DFT results

Within one-shot HSE06 on r²SCAN+rVV10 orbitals and geometries, a vacuum-separated ZrO2 (100) slab containing 6 cation planes and constructed from the non-centrosymmetric orthorhombic structure (space group Pca2_1) (Mg-doped in the second cation plane, 1 Zr replaced and 1 O removed per 1×2 cell of 51 Å², no adsorbates, polar axis c) (remark: the same calculation in r2SCAN+rVV10 missed its lab check; the doped film is only metastable with the dopants in the middle; includes a rearrangement of a face with the dopants in the middle) is found to have an E_seg (vs. film center, < 0 favorable) of -0.795 eV per Mg.
Within LDA on r²SCAN+rVV10 geometries, an m-HfO2 (-111) slab in vacuum (P21/c, 6 cation layers) (magnesium doping in the second cation plane, 1 Mg in place of Hf plus 1 O vacancy per 44 Å², bare surfaces) (remark: the same calculation in r2SCAN+rVV10 missed its lab check; includes a move of the O vacancy to the surface) is found to have an E_seg (vs. film center, < 0 favorable) of -0.802 eV per Mg.
a vacuum-separated Hf0.5Zr0.5O2 (001) slab containing 6 cation planes and constructed from the non-centrosymmetric orthorhombic structure (space group Pca2_1) (polar c axis, alternate Hf and Zr layers, 1 × 2 in-plane cell, OH⁻/H⁺ passivation (2 of each, OH⁻ on the positive face, H⁺ on the negative face), 1 Mg-for-Hf substitution and 1 O vacancy per 53 Å² cell, dopants in the outermost cation plane at the negative face) was studied in PBEsol on r²SCAN+rVV10 geometries (remark: the same calculation in r2SCAN+rVV10 missed its lab check; includes a lasting rearrangement of the host; the doped film is only metastable with the dopants in the middle; includes a rearrangement of a face with the dopants in the middle), where its E_seg (vs. film center, < 0 favorable) equals -1.076 eV per Mg.